Calculated properties

Formula & Case & Method & Remark & Isotropic ¹¹⁹Sn hyperfine coupling a [MHz] & Axial ¹¹⁹Sn hyperfine coupling b (A∥ = a + 2b) [MHz] \\
\hline
m-hafnium oxide & Sn$_{\mathrm{Hf}}$–Al$_{\mathrm{Hf}}$ center, charge 0, spin 1/2, about C1 symmetry, nucleus: Sn with 7 O at 2.03 to 2.37 Å, part of the defect, 2.28 Å from the atom with the most spin & r²SCAN on HSE06 geometries & a lower, rearranged state exists; the isotropic part lacks core polarization & 85.6 & 4.14 \\